Computed values

When LiGaO2 in Pna21 is calculated with DFT-PBEsol, the electron band mass is 0.40 m_e. We ran DFT-PBEsol on ordered InAl0.5Ga0.5O3 in Cm and found that its electron band mass is 0.22 m_e. When ordered HfSn0.5Si0.5O4 in Pmm2 is calculated with RPBE, the electron band mass is 0.94 m_e. We ran DFT (r2SCAN) on InGaTe5 in I-4 (remark: doubtful) and found that its electron band mass is 0.20 m_e.